[r2SCAN+rVV10] K3CuAu2Bi2 (space group C2/m): density = 7.05 g cm⁻³, energy above the lowest-energy combination of other phases = 50 meV/atom, cohesive energy E_c = 2.79 eV per atom
[r2SCAN] Sr6Mg2(CO4)(BO3)4 (space group Fd-3): density = 3.92 g cm⁻³, energy above the lowest-energy combination of other phases = 119 meV/atom, cohesive energy E_c = 6.02 eV per atom
[r2SCAN] Li2Zn3H (space group P-3m1): density = 4.81 g cm⁻³, energy above the lowest-energy combination of other phases = 106 meV/atom, cohesive energy E_c = 1.81 eV per atom, DOS(E_F) = 0.20 per eV per atom
[r2SCAN] sodium magnesium hydride (space group R-3c): density = 1.52 g cm⁻³, cohesive energy E_c = 2.26 eV per atom
[r2SCAN] AgZn₂GaSe₄ (space group I-4): density = 5.45 g cm⁻³, energy above the lowest-energy combination of other phases = 21 meV/atom, cohesive energy E_c = 3.02 eV per atom
[r2SCAN+rVV10] Li2TiTeO6 (space group R3): density = 4.86 g cm⁻³, energy above the lowest-energy combination of other phases = -15 meV/atom, cohesive energy E_c = 5.01 eV per atom
[r2SCAN] TlCu3S2 (space group C2/m): density = 7.07 g cm⁻³, energy above the lowest-energy combination of other phases = 9 meV/atom, cohesive energy E_c = 3.57 eV per atom
[r2SCAN] K₂HgTiO₄ (space group Amm2): density = 5.03 g cm⁻³, energy above the lowest-energy combination of other phases = 120 meV/atom, cohesive energy E_c = 4.25 eV per atom
[r2SCAN] RbAu(IO₃)₄ (space group C2): density = 5.42 g cm⁻³, energy above the lowest-energy combination of other phases = -8 meV/atom, cohesive energy E_c = 2.86 eV per atom
[r2SCAN+rVV10] KRu₂P₂ (space group I4/mmm): density = 5.12 g cm⁻³, energy above the lowest-energy combination of other phases = -67 meV/atom, cohesive energy E_c = 4.99 eV per atom, DOS(E_F) = 0.43 per eV per atom
[r2SCAN+rVV10] BaMg2 (space group Fd-3m): density = 3.04 g cm⁻³, cohesive energy E_c = 2.04 eV per atom, DOS(E_F) = 1.249 per eV per atom
[r2SCAN+rVV10] zinc telluride (space group P-3m1): density = 5.67 g cm⁻³, cohesive energy E_c = 2.52 eV per atom [experiment: ZnTe (F-43m): cohesive energy = 109 kcal/mol; ZnTe (cubic, F-43m): density = 5.636 g/cm³ (single crystal, 298 K)]
[r2SCAN] MgRhCd (space group I4mm): density = 7.83 g cm⁻³, energy above the lowest-energy combination of other phases = 40 meV/atom, cohesive energy E_c = 3.06 eV per atom, DOS(E_F) = 0.28 per eV per atom
[r2SCAN] LuBeF₅ (space group C2/c): density = 4.51 g cm⁻³, energy above the lowest-energy combination of other phases = 54 meV/atom, cohesive energy E_c = 5.75 eV per atom
[r2SCAN] Hf₂Al₃ (space group Fdd2): density = 8.10 g cm⁻³, energy above the lowest-energy combination of other phases = 20 meV/atom, cohesive energy E_c = 5.18 eV per atom, DOS(E_F) = 0.45 per eV per atom [experiment: density = 8.036 g/cm³ (X-ray)]
[r2SCAN] LiAuSn (space group Pnma): density = 8.86 g cm⁻³, energy above the lowest-energy combination of other phases = 82 meV/atom, cohesive energy E_c = 3.10 eV per atom, DOS(E_F) = 0.16 per eV per atom
[r2SCAN+rVV10] BaPtSb (space group P-6m2): density = 8.57 g cm⁻³, energy above the lowest-energy combination of other phases = -54 meV/atom, cohesive energy E_c = 4.79 eV per atom, DOS(E_F) = 0.60 per eV per atom
[r2SCAN] Tl3AsO4 (space group P63): density = 7.26 g cm⁻³, energy above the lowest-energy combination of other phases = -91 meV/atom, cohesive energy E_c = 3.75 eV per atom
[r2SCAN] Ni₂BeGa (space group Fm-3m): density = 7.78 g cm⁻³, energy above the lowest-energy combination of other phases = 59 meV/atom, cohesive energy E_c = 4.36 eV per atom, DOS(E_F) = 0.51 per eV per atom
[vdW-DF3-opt2] Ac2GeTe7 (space group Cmm2): density = 7.15 g cm⁻³, DOS(E_F) = 0.31 per eV per atom
[rev-vdW-DF2] Ag₂WSe₄ (space group I-42m): density = 6.36 g cm⁻³, energy above the lowest-energy combination of other phases = 104 meV/atom
[r2SCAN] copper diphosphide (space group P2₁/c): density = 4.35 g cm⁻³, energy above the lowest-energy combination of other phases = -23 meV/atom, cohesive energy E_c = 3.72 eV per atom [experiment: density = 4.2 g/cm³]
[r2SCAN] ordered CdI₀.₅Br₀.₅ (space group P3m1): density = 5.00 g cm⁻³, energy above the lowest-energy combination of other phases = 45 meV/atom, cohesive energy E_c = 1.81 eV per atom
[r2SCAN] ThIrP (space group I4₁md): density = 12.57 g cm⁻³, cohesive energy E_c = 6.89 eV per atom, DOS(E_F) = 0.526 per eV per atom
[r2SCAN] Ag₂SiP₂ (space group I-42d): density = 5.53 g cm⁻³, energy above the lowest-energy combination of other phases = -15 meV/atom, cohesive energy E_c = 3.55 eV per atom
[r2SCAN] YPd₂Si₂ (space group I4/mmm): density = 7.00 g cm⁻³, energy above the lowest-energy combination of other phases = -70 meV/atom, cohesive energy E_c = 5.31 eV per atom, DOS(E_F) = 0.42 per eV per atom
[r2SCAN] Ca₅MgTi₆O₁₈ (space group P3): density = 3.95 g cm⁻³, cohesive energy E_c = 6.43 eV per atom
[r2SCAN] Li₄ZnSeS₂ (space group I-4m2): density = 2.85 g cm⁻³, energy above the lowest-energy combination of other phases = 76 meV/atom, cohesive energy E_c = 3.30 eV per atom
[r2SCAN] Pd₂MnSn (space group Fm-3m): density = 9.84 g cm⁻³, energy above the lowest-energy combination of other phases = -5 meV/atom, cohesive energy E_c = 4.20 eV per atom, DOS(E_F) = 0.38 per eV per atom
[PBEsol] Nb₂Cu₂SiP (space group P4mm): density = 7.61 g cm⁻³, DOS(E_F) = 0.47 per eV per atom
[r2SCAN+U] Ni₃CoO₆ (space group R3): density = 6.12 g cm⁻³, DOS(E_F) = 0.28 per eV per atom
[r2SCAN] Sr₃Cu₂(CN₂)N₂ (space group P-4m2): density = 4.61 g cm⁻³, energy above the lowest-energy combination of other phases = 49 meV/atom, cohesive energy E_c = 4.67 eV per atom